[r2SCAN shifted to the HSE06 gap] RaTc2O8 (C2/m, No. 12): index of refraction along b at a wavelength of 589 nm = 2.04, refractive index for 589 nm light polarised at an angle of 10° to the a-axis = 2.07, refractive index approximately perpendicular to (001) at a wavelength of 589 nm = 2.09
[r2SCAN] CaSn5 (P6/mmm, No. 191): imaginary part of the dielectric constant due to interband transitions at 0.5 eV = 106, imaginary part of the dielectric constant due to interband transitions at 0.75 eV = 72, imaginary part of the dielectric constant due to interband transitions at 1 eV = 62, imaginary part of the dielectric constant due to interband transitions at 1.25 eV = 64, imaginary part of the dielectric constant due to interband transitions at 1.5 eV = 50, imaginary part of the dielectric constant due to interband transitions at 2 eV = 24
[r2SCAN] ScZr3Ru4 (R-3m): volume-normalised absorption cross-section of a small spherical particle in water over 400–700 nm = 10 μm²/μm³, volume-normalised absorption cross-section of a small spherical particle in water over 700–1350 nm = 4.4 μm²/μm³
[r2SCAN] Zr3NiPt2ZnAl2 (Amm2, No. 38): elastic stiffness constant C11 = 170 GPa, elastic stiffness constant C12 = 150 GPa, elastic stiffness constant C13 = 150 GPa, elastic stiffness constant C22 = 231 GPa, elastic stiffness constant C23 = 97.2 GPa, elastic stiffness constant C33 = 232 GPa